## dhcp Pd (No. 194)
DFT-r2SCAN results
θD from elastic constants: 201.5 K
experiment: Pd (fcc, Fm-3m): Debye temperature 274 K

## AgTaO₃ (No. 167)
DFT-PBEsol results
θD from elastic constants: 406.3 K

## SiC (No. 44)
DFT-PBE results
θD from elastic constants: 981.4 K
experiment: SiC (3C, F-43m): Debye temperature 1200 K (300 K)

## InGa3P3As (P3m1)
DFT-PBEsol results
θD from elastic constants: 359.5 K